| Compound | Space group | Case | Functional | Remark | Result |
|---|---|---|---|---|---|
| bare, unpassivated (100) TiN | - | C atom (bonded to 2 H, C and Ru) of intact adsorbed RuCpEt(CO)2, coverage 0.86 per nm² | PBEsol ΔSCF on r2SCAN+rVV10 geometries | not checked against measurements | core-level C 1s binding-energy shift (relative to C bonded to 2 H, C and Ru in gaseous RuCpEt(CO)2, after adding the adsorbate-free surface's work function) -2.10 eV |
| clean Rh(111) | - | C atom (in a molecule with no bond to the surface; bonded to H, N and 2 C; one of 2 alike) of intact adsorbed SiH3(NiPr2), coverage 1.01 per nm² | PBEsol ΔSCF on r2SCAN+rVV10 geometries | not checked against measurements; at best metastable, as a reacted form is lower | core-level C 1s binding-energy shift (relative to C bonded to H, N and 2 C in gaseous SiH3(NiPr2), after adding the adsorbate-free surface's work function) -1.16 eV |
| diamond (C) | - | beryllium-vacancy complex, charge +1, spin 1/2, about Cs symmetry, nucleus: C with 4 C at 1.54 to 1.56 Å, 2.43 Å from the atom with the most spin, mean of 2 alike | HSE06 hybrid DFT | may not be the lowest state of this charge | principal ¹³C hyperfine value (smallest in size) 11.6 MHz; principal ¹³C hyperfine value (middle in size) 11.6 MHz; principal ¹³C hyperfine value (largest in size) 20.1 MHz; core-polarization part of the isotropic ¹³C hyperfine coupling -2.63 MHz |
| baddeleyite (ZrO2) | - | substitutional silicon on the zirconium site paired with substitutional titanium on the zirconium site, in its lowest form at each charge | HSE06 hybrid DFT | the supercell may bias an open shell's anisotropy; not checked against measurements | lowest principal value of the elastic dipole (positive if it expands the crystal) (charge -1, Fermi level at the valence band top) -9.5 eV; middle principal value of the elastic dipole (positive if it expands the crystal) (charge -1, Fermi level at the valence band top) -1.4 eV; highest principal value of the elastic dipole (positive if it expands the crystal) (charge -1, Fermi level at the valence band top) 3.9 eV |
| additional Ar atom in a-WN | - | in one cell, at the highest saddle of the easiest endless path, with nearby atoms W 2.22, N 2.35, N 2.41, W 2.47, N 2.54 Å away, without zero-point energy | RPBE on rescaled r2SCAN geometries | not checked against measurements; a most stable site has a host atom moved to another place, and a lower one may have been missed; for H in metallic glasses such barriers are mostly above the measured ones; a learned potential made the glass | activation energy of diffusion 4.45 eV |
| gaseous CH3SH | - | - | ωB97X-D3(BJ) | - | dipole moment 1.59 D |
| gaseous TaOCl2 | - | name: dichlorooxotantalum | G0W0@ωB97X-D3(BJ)//ωB97X-D3(BJ) | not checked against measurements | binding energy of occupied level 7 (counted from the highest, with levels of like energy grouped) 13.6 eV; binding energy of occupied level 8 (counted from the highest, with levels of like energy grouped) 14.1 eV; binding energy of occupied level 9 (counted from the highest, with levels of like energy grouped) 14.5 eV; binding energy of occupied level 10 (counted from the highest, with levels of like energy grouped) 25.3 eV; binding energy of occupied level 11 (counted from the highest, with levels of like energy grouped) 28.1 eV |
| amorphous indium gallium zinc oxide with an atomic ratio of In:Ga:Zn = 3:1:1 | - | O atom (of a hydroxyl; neighbours Ga at 1.90 Å (which has 4 O), In at 2.25 Å (6 O); H at 0.979 Å; 0.98 Å from the defect) at interstitial H (charge -1; as a hydroxyl; nearest metals Ga at 2.5 Å, In at 2.6 Å, In at 2.6 Å, Ga at 2.6 Å and In at 3.1 Å) | LAK on r2SCAN geometries | such values missed their lab check; a learned potential made the glass; metals trap two of the electrons, and in HSE06 such forms are almost never as stable as charge +1 | quadrupole coupling C_Q of ¹⁷O -6.25 MHz; field-gradient asymmetry η 0.45 |
| NH2/H-terminated Si(100)-(2×1) (one of each per dimer, all NH2 on the same side of the dimer row) | - | band of the symmetric C-H stretch of CH3 bonded to C (3 modes per cell) at the reacting site after the step N-H* + Hf(NEtMe)4 → N-Hf(NEtMe)3* + HNEtMe, 1.2 nm² cell | DFT (PBEsol) | the product may have lower forms | harmonic wavenumber (intensity-weighted mean) 2939 cm-1 |
| homogeneous gas-phase silylation step MoF5 + SiHCl3 → Mo(SiCl3)F4 + HF | - | - | ωB97X-D3(BJ) | - | reaction entropy at 298 K and 1 bar -21.8 J/(mol K); zero-point contribution to the reaction enthalpy -1.7 kJ/mol |
| BP | F-43m | cleavage on the (110) plane, cut between atomic planes 1.60 Å apart, with B and P outermost on both sides | r2SCAN meta-GGA | on a k-mesh that may miss the band edges | calculated band gap (rigidly separated, far apart) 0.30 eV |
| the gas-phase dissociative ionization e⁻ + Sc(NH2)(OEt)2 → Sc(NH2)(OEt) + OEt⁺ (rearranged) + 2 e⁻ | - | - | B2GP-PLYP-D3(BJ)//ωB97X-D3(BJ) | not checked against measurements | thermochemical threshold energy at 0 K 11.36 eV |